{"formula": "gas-phase silylation reaction SnCl2 + SiH4 → Sn(SiH3)Cl + HCl", "xc": "CCSD(T)//ωB97X-D3(BJ)", "remark": "not checked against measurements; its basis overbinds saddles with such heavy atoms, so the barrier is probably too low", "enthalpic barrier at 298 K from infinitely separated reactants along the singlet reaction path [kJ/mol]": 141.0}
{"formula": "gas-phase reaction Cu(acac)2 → Cu(acac)(CH3) + CH3C(O)CHCO", "case": "acac: acetylacetonate", "xc": "PBE0-D3(BJ)", "remark": "the same calculation in ωB97M-V missed its lab check on main-group barriers; the saddle lies below the separated products; a bond opens before this saddle, over an unknown barrier", "activation enthalpy of an individual reaction step at 298 K [kJ/mol]": 234.3, "one-step entropy of activation (298 K, 1 bar) [J/(mol K)]": 23}
{"formula": "the gas-phase ligand exchange WCl5 + SiH2I2 → WCl4I + SiH2ClI", "xc": "r2SCAN-D4//ωB97X-D3(BJ)", "remark": "not checked against measurements; strong spin-orbit coupling is left out", "Δ‡H at 298 K (doublet PES, referenced to separated reactants) [kJ/mol]": 50.1}
{"formula": "gas-phase reaction SiH2(NHtBu)2 + NH3 → SiH(NH2)(NHtBu)2 + H2", "xc": "PBE0-D3(BJ)", "remark": "not checked against measurements; the barrier from the reactants' complex may be much higher", "ΔH‡ (298 K), one step, relative to separated reactants [kJ/mol]": 120.3, "ΔS‡ (298 K, 1 bar), one step, relative to separated reactants [J/(mol K)]": -166}
{"formula": "gas-phase reaction ZnCl(NEtMe) → ZnHCl + MeN=CHMe", "xc": "ωB97M-V//PBE0-D3(BJ)", "remark": "not checked against measurements", "single-step barrier height in enthalpy at 298 K [kJ/mol]": 173.2, "Gibbs free energy of activation at 298 K and 1 bar (one step) [kJ/mol]": 175, "Gibbs free energy of activation at 500 K and 1 bar (one step) [kJ/mol]": 174, "Gibbs free energy of activation at 700 K and 1 bar (one step) [kJ/mol]": 174}
{"formula": "gas-phase reaction BiH2(OiPr) → BiH + iPrOH", "xc": "ωB97M-V//PBE0-D3(BJ)", "remark": "not checked against measurements; the products need a change of spin", "single-step barrier height in enthalpy at 298 K [kJ/mol]": 149.6, "Gibbs free energy of activation at 298 K and 1 bar (one step) [kJ/mol]": 151, "Gibbs free energy of activation at 500 K and 1 bar (one step) [kJ/mol]": 151, "Gibbs free energy of activation at 700 K and 1 bar (one step) [kJ/mol]": 152}
{"formula": "gas-phase reaction SnH3(hmds) → SnH2 + SiMe3(NHSiMe3)", "case": "hmds: bis(trimethylsilyl)amido", "xc": "r2SCAN-D4//PBE0-D3(BJ)", "remark": "not checked against measurements", "single-step barrier height in enthalpy at 298 K [kJ/mol]": 175.3}
{"formula": "the gas-phase reaction Mo(OEt)6 + NH3 → Mo(NH2)(OEt)5 + EtOH", "xc": "ωB97M-V//PBE0-D3(BJ)", "remark": "not checked against measurements; the barrier from the reactants' complex may be much higher", "ΔH‡ (298 K), one step, relative to separated reactants [kJ/mol]": 94.0, "one-step Gibbs activation energy at 298 K and 1 bar with respect to the free reactants [kJ/mol]": 145, "one-step Gibbs activation energy at 500 K and 1 bar with respect to the free reactants [kJ/mol]": 180, "one-step Gibbs activation energy at 700 K and 1 bar with respect to the free reactants [kJ/mol]": 213}
{"formula": "gas-phase reaction SiHMe3 + HF → SiMe3F + H2", "xc": "CCSD(T)//PBE0-D3(BJ)", "remark": "not checked against measurements; the barrier from the reactants' complex may be much higher", "ΔH‡ (298 K), one step, relative to separated reactants [kJ/mol]": 126.0}
{"formula": "gas-phase reaction CrO2(NMe2)2 → CrO2H(NMe2) + MeN=CH2", "xc": "r2SCAN-D4//PBE0-D3(BJ)", "remark": "not checked against measurements", "single-step barrier height in enthalpy at 298 K [kJ/mol]": 213.4}
{"formula": "gas-phase reaction MoBr4 + NH3 → MoBr3(NH2) + HBr", "xc": "r2SCAN-D4//PBE0-D3(BJ)", "remark": "not checked against measurements; the barrier from the reactants' complex may be much higher", "ΔH‡ (298 K), one step, relative to separated reactants [kJ/mol]": 63.5}
{"formula": "gas-phase reaction Al(NMe2)3 + H2O → Al(NMe2)2(OH) + HNMe2", "xc": "r2SCAN-D4//PBE0-D3(BJ)", "remark": "not checked against measurements; the saddle lies below the separated products; the reactants first form a complex; the barrier from the reactants' complex may be much higher", "ΔH‡ (298 K), one step, relative to separated reactants [kJ/mol]": -59.4}
{"formula": "gas-phase reaction GaCl2(OiPr) → GaHCl2 + Me2CO", "xc": "CCSD(T)//PBE0-D3(BJ)", "remark": "not checked against measurements", "single-step barrier height in enthalpy at 298 K [kJ/mol]": 122.0}